amorphous In-Ga oxide (In:Ga = 1:2), O atom (neighbours Ga at 1.87 Å (which has 5 O), Ga at 1.88 Å (4 O), In at 2.14 Å (6 O)), defect-free, quenched sample 2, 1 eV broadening, energy scale calibrated to ZnO's measured peak by LAK with a full core hole on r2SCAN geometries (remark: not checked against measurements; a learned potential made the glass) -> peak cross-section of the O K-edge absorption (1st of 3 peaks) 1.10 Mb, peak cross-section of the O K-edge absorption (2nd of 3 peaks) 1.07 Mb, peak cross-section of the O K-edge absorption (3rd of 3 peaks) 0.49 Mb
a-Ga-Zn-O (cation ratio Ga:Zn = 1:1), O atom (neighbours Ga at 1.81 Å (which has 4 O), Zn at 1.90 Å (4 O), Zn at 1.98 Å (4 O)), quenched, defect-free, sample ID 5, 1 eV broadening applied, energy calibrant: measured ZnO peak by r2SCAN with a full core hole (remark: not checked against measurements; a learned potential made the glass) -> peak cross-section of the O K-edge absorption (1st of 2 peaks) 1.02 Mb, peak cross-section of the O K-edge absorption (2nd of 2 peaks) 1.09 Mb
low-density amorphous InGaZnO4 (5.53 g/cm³), O atom (neighbours Ga at 1.84 Å (which has 5 O), Zn at 1.95 Å (4 O), Zn at 1.98 Å (4 O), Zn at 2.28 Å (4 O)), quench 5, defect-free, rearranged to lower energy, 1 eV broadening, energies calibrated to expt. ZnO peak by r2SCAN with a full core hole (remark: not checked against measurements; a learned potential made the glass) -> peak cross-section of the O K-edge absorption (1st of 2 peaks) 1.23 Mb, peak cross-section of the O K-edge absorption (2nd of 2 peaks) 1.03 Mb
amorphous In-Ga oxide (In:Ga = 1:5), O atom (neighbours Ga at 1.88 Å (which has 5 O), Ga at 1.91 Å (5 O), Ga at 1.95 Å (5 O)), defect-free, quenched sample 8, 1 eV broadening, energy scale calibrated to ZnO's measured peak by r2SCAN with half a core hole (remark: not checked against measurements; a learned potential made the glass) -> peak cross-section of the O K-edge absorption (1st of 3 peaks) 1.04 Mb, peak cross-section of the O K-edge absorption (2nd of 3 peaks) 0.92 Mb, peak cross-section of the O K-edge absorption (3rd of 3 peaks) 1.16 Mb
amorphous mixed oxide of indium, gallium and zinc in the atomic proportions 1:1:4, O atom (neighbours Ga at 1.83 Å (which has 4 O), Zn at 1.92 Å (4 O), In at 2.09 Å (6 O)), quenched, defect-free, sample ID 6, 1 eV broadening applied, energy calibrant: measured ZnO peak by r2SCAN with half a core hole (remark: not checked against measurements; a learned potential made the glass) -> peak cross-section of the O K-edge absorption (1st of 2 peaks) 1.30 Mb, peak cross-section of the O K-edge absorption (2nd of 2 peaks) 0.81 Mb
amorphous In-Ga-Zn oxide (In:Ga:Zn = 3:2:1), O atom (neighbours Ga at 1.82 Å (which has 4 O), Zn at 1.97 Å (4 O), In at 2.07 Å (5 O)), defect-free, quenched sample 2, 1 eV broadening, energy scale calibrated to ZnO's measured peak by r2SCAN with half a core hole (remark: not checked against measurements; a learned potential made the glass) -> peak cross-section of the O K-edge absorption (1st of 3 peaks) 1.13 Mb, peak cross-section of the O K-edge absorption (2nd of 3 peaks) 1.13 Mb, peak cross-section of the O K-edge absorption (3rd of 3 peaks) 0.47 Mb
a-In-Zn-O (cation ratio In:Zn = 1:5), O atom (neighbours Zn at 1.95 Å (which has 4 O), Zn at 1.98 Å (4 O), In at 2.13 Å (5 O), In at 2.28 Å (5 O); 2.48 Å from the defect) at an O vacancy (charge 0; the missing O was bonded to 2 In and 2 Zn; nearest metals Zn at 1.7 Å, In at 1.9 Å, In at 2.3 Å, Zn at 2.3 Å and Zn at 2.9 Å), spectrum broadened by 1 eV, photon energies calibrated using the experimental ZnO peak by LAK with a full core hole on r2SCAN geometries (remark: not checked against measurements; a learned potential made the glass; it may ionize in a larger cell) -> peak cross-section of the O K-edge absorption (1st of 2 peaks) 1.07 Mb, peak cross-section of the O K-edge absorption (2nd of 2 peaks) 0.43 Mb
amorphous mixed oxide of indium, gallium and zinc in the atomic proportions 2:1:2, O atom (neighbours Ga at 1.84 Å (which has 4 O), Ga at 1.85 Å (4 O), Zn at 1.98 Å (4 O)), quenched, defect-free, sample ID 7, 1 eV broadening applied, energy calibrant: measured ZnO peak by LAK with a full core hole on r2SCAN geometries (remark: not checked against measurements; a learned potential made the glass) -> peak cross-section of the O K-edge absorption (1st of 2 peaks) 1.43 Mb, peak cross-section of the O K-edge absorption (2nd of 2 peaks) 0.88 Mb
amorphous In-Ga-Zn oxide (In:Ga:Zn = 1:4:1), O atom (neighbours Ga at 1.83 Å (which has 5 O), Ga at 1.85 Å (5 O), In at 2.35 Å (7 O)), defect-free, quenched sample 5, 1 eV broadening, energy scale calibrated to ZnO's measured peak by LAK with a full core hole on r2SCAN geometries (remark: not checked against measurements; a learned potential made the glass) -> peak cross-section of the O K-edge absorption (1st of 4 peaks) 0.84 Mb, peak cross-section of the O K-edge absorption (2nd of 4 peaks) 0.95 Mb, peak cross-section of the O K-edge absorption (3rd of 4 peaks) 0.85 Mb, peak cross-section of the O K-edge absorption (4th of 4 peaks) 0.38 Mb
amorphous Ga-Zn oxide (Ga:Zn = 1:5), O atom (of a hydroxyl; neighbours Zn at 1.94 Å (which has 4 O), Zn at 2.08 Å (4 O), Zn at 2.12 Å (4 O); H at 0.967 Å; 0.97 Å from the defect) at interstitial H (charge +1; as a hydroxyl; nearest metals Zn at 2.4 Å, Zn at 2.6 Å, Zn at 2.6 Å, Zn at 2.6 Å and Zn at 2.7 Å), 1 eV broadening, energy scale calibrated to ZnO's measured peak by LAK with a full core hole on r2SCAN geometries (remark: not checked against measurements; a learned potential made the glass) -> peak cross-section of the O K-edge absorption (1st of 3 peaks) 0.97 Mb, peak cross-section of the O K-edge absorption (2nd of 3 peaks) 1.33 Mb, peak cross-section of the O K-edge absorption (3rd of 3 peaks) 0.45 Mb
amorphous In-Ga-Zn oxide (In:Ga:Zn = 1:3:6), O atom (neighbours Zn at 1.96 Å (which has 4 O), Zn at 1.97 Å (4 O), Ga at 2.01 Å (5 O), In at 2.13 Å (5 O)), defect-free, quenched sample 5, 1 eV broadening, energy scale calibrated to ZnO's measured peak by r2SCAN with a full core hole (remark: not checked against measurements; a learned potential made the glass) -> peak cross-section of the O K-edge absorption (1st of 5 peaks) 1.11 Mb, peak cross-section of the O K-edge absorption (2nd of 5 peaks) 0.69 Mb, peak cross-section of the O K-edge absorption (3rd of 5 peaks) 0.71 Mb, peak cross-section of the O K-edge absorption (4th of 5 peaks) 0.62 Mb, peak cross-section of the O K-edge absorption (5th of 5 peaks) 0.41 Mb
amorphous In-Ga-Zn oxide (In:Ga:Zn = 2:1:3), mean spectrum of 8 random O atoms, defect-free, quenched sample 1, 1 eV broadening, energy scale calibrated to ZnO's measured peak by r2SCAN with a full core hole (remark: not checked against measurements; a learned potential made the glass) -> peak cross-section of the O K-edge absorption (1st of 2 peaks) 0.99 Mb, peak cross-section of the O K-edge absorption (2nd of 2 peaks) 0.72 Mb